Compound & Symmetry & Case & Method & Remark & Result & experiment \\
\hline
MoTeSe & R3m & - & r²SCAN and r²SCAN+rVV10 & - & highest polar longitudinal frequency 325 cm-1 & - \\
Ba2NiZrS5 & Cmc21 & - & r²SCAN+rVV10 & - & rms displacement along one axis at 298 K (Ba) 0.106 Å; rms displacement along one axis at 298 K (Ni) 0.114 Å; rms displacement along one axis at 298 K (Zr) 0.101 Å; rms displacement along one axis at 298 K (S) 0.106 Å & - \\
KPtIO6 & P312 & at 300 K & r²SCAN & - & median speed (heat carriers along the worst direction) 1.3 km/s; median lifetime (heat carriers along the worst direction) 17 ps & - \\
BaVAs2O8 & P21/c & at 300 K & r²SCAN+U & - & frequency below which heat is carried in 100 nm grains (50%) 42 cm-1; frequency below which heat is carried in 100 nm grains (90%) 327 cm-1 & - \\
paralaurionite (lead hydroxychloride) & - & electrons in the conduction band & r²SCAN + SOC & - & Seebeck coefficient at 900 K (doping 1e+18 per cm³) -612 μV/K; Seebeck coefficient at 900 K (doping 1e+19 per cm³) -414 μV/K; Seebeck coefficient at 900 K (doping 1e+20 per cm³) -220 μV/K; Seebeck coefficient at 900 K (doping 1e+21 per cm³) -67 μV/K & - \\
rock-salt lanthanum nitride & - & - & HSE06 + SOC & - & undoped carriers of each sign (600 K) 1.5e+17 per cm³; undoped carriers of each sign (900 K) 2.6e+18 per cm³ & - \\
InGaS2 & I4/mcm & at 300 K & r²SCAN & - & median speed (heat carriers along the best direction) 3.1 km/s; median lifetime (heat carriers along the best direction) 2.0 ps & - \\
CuAlP2Se6 & R3 & - & r²SCAN and r²SCAN+rVV10 & signs depend on the cell's orientation & ions' part of the Pockels coefficient (r33) 0.88 pm/V; ions' part of the Pockels coefficient (r22) -0.08 pm/V; ions' part of the Pockels coefficient (r51) -0.14 pm/V; ions' part of the Pockels coefficient (r13) -0.20 pm/V; ions' part of the Pockels coefficient (r11) -0.19 pm/V; ions' part of the Pockels coefficient (r41) -0.02 pm/V & - \\
Ca3Mo2O7 & Cc & - & r²SCAN+U & - & rms displacement along one axis at 0 K (Ca) 0.048 Å; rms displacement along one axis at 0 K (Mo) 0.031 Å; rms displacement along one axis at 0 K (O) 0.057 Å & - \\
MgMn2SnO6 & R3 & - & r²SCAN+U and HSE06 & - & electronic permittivity 5.94; ionic permittivity 8.31; refractive index 2.44; birefringence 0.110; reflectance below the gap 0.175; electronic polarisability 16.1 Å³ per formula unit & - \\
AuGaS2 & Cc & at 600 K & r²SCAN & - & lattice thermal conductivity 1.3 W/(m K); isotopically pure lattice thermal conductivity 1.3 W/(m K); lattice thermal conductivity in 100 nm grains 0.93 W/(m K); lattice thermal diffusivity 0.70 mm²/s; isochoric heat capacity 1.84 MJ/(m³ K); heat capacity weighted anharmonic linewidth percent of frequency 5.1 & - \\
Sc3Se4 & C2/m & - & r²SCAN & - & highest phonon energy 35 meV & - \\
AuInS & P21/c & - & r²SCAN & - & mean on site force constant (Au) 132 N/m; mean on site force constant (In) 132 N/m; mean on site force constant (S) 127 N/m & - \\
BiAuO3 & Pbcm & - & r²SCAN & - & mean on site force constant (Bi) 141 N/m; mean on site force constant (Au) 470 N/m; mean on site force constant (O) 180 N/m & - \\
Cu2InAlTe4 & I-42m & electrons & r²SCAN + SOC & The undoped crystal's own electrons and holes change the coefficient by 10 μV/K or more up to 10¹⁸ per cm³ at 600 K and up to 10¹⁹ at 900 K, and the second set's often at heavier doping and lower temperature too. Those values hang on the gap, and on giving electrons and holes the same relaxation time. r2SCAN usually makes a gap too narrow. HSE06 gives these bands a gap of 1.00 eV & Seebeck coefficient at 300 K (doping 1e+18 per cm³) -376 μV/K; Seebeck coefficient at 300 K (doping 1e+19 per cm³) -188 μV/K; Seebeck coefficient at 300 K (doping 1e+20 per cm³) -60 μV/K; Seebeck coefficient at 300 K (doping 1e+21 per cm³) -25 μV/K & - \\
CoMn4O8 & C2/m & at 300 K & r²SCAN+U & - & lattice thermal conductivity within one 100 nm grain (a) 8.7 W/(m K); lattice thermal conductivity within one 100 nm grain (b) 11 W/(m K); lattice thermal conductivity within one 100 nm grain (c) 4.0 W/(m K) & - \\
PdP2O6 & Pmna & - & r²SCAN & - & isochoric specific heat at 298 K 0.524 J/(g K) & - \\
BiGaO3 & Pcca & - & r²SCAN & - & mean on site force constant (Bi) 217 N/m; mean on site force constant (Ga) 329 N/m; mean on site force constant (O) 197 N/m & - \\
InSb4Te7 & P-3m1 & - & r²SCAN+rVV10 & - & states at Fermi level with spin-orbit coupling 0.27 per eV per atom & - \\
FeCl2 (ferrous chloride) & C2/m & - & r²SCAN+U+rVV10 & - & energy above hull 0.0 meV/atom; density 3.26 g/cm³ & FeCl2 (lawrencite, R-3m): density 3.212 g/cm³ (X-ray) \\
In2CrTiF8 & P-1 & - & r²SCAN+U+rVV10 & - & rms displacement at 298 K (Ti, a) 0.079 Å; rms displacement at 298 K (Ti, b) 0.111 Å; rms displacement at 298 K (Ti, c) 0.080 Å; rms displacement at 298 K (F, a) 0.119 Å; rms displacement at 298 K (F, b) 0.136 Å; rms displacement at 298 K (F, c) 0.124 Å & - \\
YS2 (yttrium disulfide) & P21/c & - & r²SCAN & - & mean phonon frequency (Y) 139 cm-1; mean phonon frequency (S) 239 cm-1 & - \\
Ag2GeF6 & P21/c & electrons & r²SCAN + SOC & - & highest power factor over relaxation time (300 K) 3.0 ×10¹⁰ W/(m K² s); highest power factor over relaxation time (600 K) 8.5 ×10¹⁰ W/(m K² s); highest power factor over relaxation time (900 K) 15 ×10¹⁰ W/(m K² s) & - \\
Ir(SO4)2 & C2/m & - & r²SCAN+rVV10 & - & volume 12.8 Å³/atom & - \\
AlVO4 (aluminum vanadate) & C2/m & hole transport & r²SCAN + SOC & - & Seebeck coefficient at 300 K (doping 1e+18 per cm³) 772 μV/K; Seebeck coefficient at 300 K (doping 1e+19 per cm³) 574 μV/K; Seebeck coefficient at 300 K (doping 1e+20 per cm³) 376 μV/K; Seebeck coefficient at 300 K (doping 1e+21 per cm³) 183 μV/K & - \\
CdBeTe2 & Pmc21 & at 300 K & r²SCAN+rVV10 & - & median free path (heat carriers) 110 nm; median speed (heat carriers) 1.8 km/s; median lifetime (heat carriers) 62 ps & - \\
ZrGeTeSe3 & Cmc21 & - & r²SCAN+rVV10 & - & rms displacement along one axis at 298 K (Zr) 0.088 Å; rms displacement along one axis at 298 K (Ge) 0.099 Å; rms displacement along one axis at 298 K (Te) 0.107 Å; rms displacement along one axis at 298 K (Se) 0.102 Å & - \\
Rb2NaAl3F12 & P21/m & - & r²SCAN & - & formation energy -3.65 eV/atom & - \\
AgSbS & Pnma & - & r²SCAN+rVV10 & may be too low, without LO-TO splitting & highest phonon frequency 350 cm-1 & - \\
TaN (tantalum nitride) & I41md & at 300 K & r²SCAN & - & lattice thermal conductivity 560 W/(m K); isotopically pure lattice thermal conductivity 560 W/(m K); lattice thermal conductivity in 100 nm grains 75 W/(m K); lattice thermal diffusivity 190 mm²/s; isochoric heat capacity 2.88 MJ/(m³ K); heat capacity weighted anharmonic linewidth percent of frequency 0.052 & TaN (hexagonal): thermal conductivity 9.6 W/(m K) \\
Li5ReN4 & Pmmn & at 600 K & r²SCAN & - & frequency below which heat is carried (50%) 66 cm-1; frequency below which heat is carried (90%) 139 cm-1 & - \\
tetragonal Ru2Ge3 & - & hole transport & HSE06 + SOC & - & Seebeck coefficient at 600 K (doping 1e+18 per cm³) 423 μV/K; Seebeck coefficient at 600 K (doping 1e+19 per cm³) 231 μV/K; Seebeck coefficient at 600 K (doping 1e+20 per cm³) 79 μV/K & - \\